{"formula": "TiNb4Te4", "sg": "I4/m, tetragonal", "xc": "r²SCAN", "magnetic moment [μB per atom]": 0.0}
{"formula": "YThS2", "sg": "P4/mmm, tetragonal", "xc": "r²SCAN", "magnetic moment [μB per atom]": 0.0}
{"formula": "ScInS2", "sg": "R-3m, rhombohedral", "xc": "r²SCAN", "magnetic moment [μB per atom]": 0.0}
{"formula": "Sc2B2Cl", "sg": "P6_3/mmc, hexagonal", "xc": "r2SCAN+rVV10", "magnetic moment [μB per atom]": 0.0}
{"formula": "ScBeC", "sg": "P-6m2, hexagonal", "xc": "GGA-PBEsol", "magnetic moment [μB per atom]": 0.0}
{"formula": "LiCu2VS4", "sg": "P-42m", "xc": "GGA-PBEsol", "magnetic moment [μB per atom]": 0.0}
{"formula": "WPO4N", "sg": "Pmc21", "xc": "r²SCAN", "magnetic moment [μB per atom]": 0.0}
{"formula": "RuGaSb", "sg": "F-43m, cubic", "xc": "GGA-PBEsol", "magnetic moment [μB per atom]": 0.0}